We ran WC on Pb4CaTe5 (I4/mmm) (remark: doubtful) and found that its hole mass (harmonic mean over directions) is 0.186 m_e. When NaPS$_{2}$ (R3m) is calculated with TASK, the hole mass (harmonic mean over directions) is 0.679 m_e. When Rb$_{2}$Sn$_{2}$PSb (P3m1) is calculated with r2SCAN, the hole mass (harmonic mean over directions) is 0.416 m_e. We ran LDA on SrCdSn$_{2}$O$_{6}$ (R3) and found that its hole mass (harmonic mean over directions) is 2.534 m_e. When BaCaZnAs$_{2}$ (Cmc2$_{1}$) is calculated with mBEEF, the hole mass (harmonic mean over directions) is 0.368 m_e. When ordered CdS0.25Se0.25Te0.5 (P-42m) is calculated with GLLB-SC, the hole mass (harmonic mean over directions) is 0.229 m_e. We ran mBJ on LaGeNO$_{2}$ (Imma) (remark: doubtful) and found that its hole mass (harmonic mean over directions) is 1.345 m_e. We ran r2SCAN on Mg$_{2}$Zn$_{5}$O$_{7}$ (R3m) and found that its hole mass (harmonic mean over directions) is 0.863 m_e. When Sr2HfSe4 (Pbam) is calculated with MGGAC, the hole mass (harmonic mean over directions) is 0.575 m_e. When Ga$_{2}$Al$_{2}$N$_{3}$P (Cmm2) is calculated with vdW-DF-cx (remark: doubtful: the gap is so narrow that the bands may be inverted), the hole mass (harmonic mean over directions) is 0.336 m_e. When CaBiAsO6 (P312) is calculated with PBEsol, the hole mass (harmonic mean over directions) is 3.706 m_e, the shear modulus (Hill average) is 49.42 GPa, the Young's modulus (Hill average) is 127.7 GPa, the elastic constant C11 is 230.9 GPa and the elastic constant C12 is 115.0 GPa. We ran r2SCAN on BaPbCl$_{4}$ (P4/mmm) and found that its hole mass (harmonic mean over directions) is 1.504 m_e. We ran r2SCAN on Cs$_{2}$TeSOF$_{4}$ (Cm) (remark: doubtful) and found that its hole mass (harmonic mean over directions) is 4.628 m_e. We ran HSE06 on Na$_{2}$SiTeO$_{6}$ (R3) (remark: doubtful) and found that its hole mass (harmonic mean over directions) is 5.672 m_e. We ran PBEsol on BeCdGeTe$_{4}$ (I$\bar{4}$) and found that its hole mass (harmonic mean over directions) is 0.193 m_e. When Mg$_{2}$Sn$_{3}$S$_{3}$Se$_{2}$ (R$\bar{3}$m) is calculated with r2SCAN (remark: doubtful: the gap is so narrow that the bands may be inverted), the hole mass (harmonic mean over directions) is 0.210 m_e. We ran PBEsol on Cs2KRbSeS (I212121) and found that its hole mass (harmonic mean over directions) is 2.060 m_e, its shear modulus (Hill average) is 5.63 GPa, its Young's modulus (Hill average) is 15.10 GPa, its highest zone-centre vibration of the computed cell is 155.6 cm⁻¹, its energy of mixing from Cs2KRbS2 and Cs2KRbSe2 in the P-4m2 structure is 2.024 meV/atom and its Poisson's ratio (Hill average) is 0.340. When GaAlSeS (P3m1) is calculated with PBEsol+D3(BJ), the hole mass (harmonic mean over directions) is 0.368 m_e, the shear modulus (Hill average) is 22.23 GPa, the Young's modulus (Hill average) is 56.03 GPa, the elastic constant C11 is 109.1 GPa and the elastic constant C12 is 29.69 GPa. When ScC$_{3}$O$_{6}$H$_{3}$ (R3m) is calculated with PBEsol (remark: doubtful), the hole mass (harmonic mean over directions) is 1.409 m_e. When Ca$_{3}$Zn$_{3}$S$_{4}$Te$_{2}$ (P3m1) is calculated with r2SCAN, the hole mass (harmonic mean over directions) is 0.776 m_e. When RbKZn$_{2}$Sb$_{2}$ (P$\bar{3}$m1) is calculated with LDA, the hole mass (harmonic mean over directions) is 0.105 m_e. We ran PBEsol on ZnLa$_{2}$SiO$_{6}$ (R$\bar{3}$) (remark: doubtful) and found that its hole mass (harmonic mean over directions) is 1.318 m_e. We ran WC on LaHTeS (Pm) and found that its hole mass (harmonic mean over directions) is 0.596 m_e. We ran LDA on Cs$_{2}$AgAs (Cmcm) and found that its hole mass (harmonic mean over directions) is 1.019 m_e.